First-principles data

- Ge₂STe₃ (Cm, #8), (001)-plane biaxial strain: +1.6%: LDA (remark: doubtful: a label or description may not fit the structure that was computed) density of states within about 0.2 eV of the Fermi level 0.288 states/eV per atom, energy relative to the unstrained cell 2.396 meV/atom, mean in-plane stress, positive in tension 0.837 GPa
- NbBTe (R-3m, #166): r2SCAN+D3(BJ)-ATM density of states within about 0.2 eV of the Fermi level 0.182 states/eV per atom
- MoNb₃W₄ (Cm, #8): PBEsol density of states within about 0.2 eV of the Fermi level 0.465 states/eV per atom
- Ga₄HgP₄Te (R3m, #160), -3.6% biaxial strain in (0001), no Poisson relaxation: r2SCAN density of states within about 0.2 eV of the Fermi level 0.109 states/eV per atom, energy relative to the unstrained cell 34.46 meV/atom, mean in-plane stress, positive in tension -7.250 GPa
- RuNiSrGe₂ (I-4m2, #119), (001)-plane biaxial strain: +1.5%: PBEsol density of states within about 0.2 eV of the Fermi level 0.455 states/eV per atom, energy relative to the unstrained cell 4.677 meV/atom, mean in-plane stress, positive in tension 2.631 GPa
- Fe₂SrF₆ (P-31m, #162): PBEsol density of states within about 0.2 eV of the Fermi level 0.823 states/eV per atom, spin polarisation near the Fermi level -100 %, largest spin moment on one atom 3.540 μB
- Heusler HfPd2Sn (Fm-3m), -0.8% biaxial strain in the (001) plane: r2SCAN+D3(BJ)+SOC density of states within about 0.2 eV of the Fermi level 0.373 states/eV per atom, mean Fermi velocity 5.508 10⁵ m/s, energy relative to the unstrained cell -0.293 meV/atom, mean in-plane stress, positive in tension 0.253 GPa
- Al₅RuTi₂ (Cmmm, #65): rev-vdW-DF2 density of states within about 0.2 eV of the Fermi level 0.643 states/eV per atom